1. BeZnSnGeP4 [I-4], +2.25% shear strain between [001] and [110]: PBEsol CBM effective mass 0.47 mₑ
2. CdO4Sn2Zn [Imm2]: rev-vdW-DF2 CBM effective mass 0.92 mₑ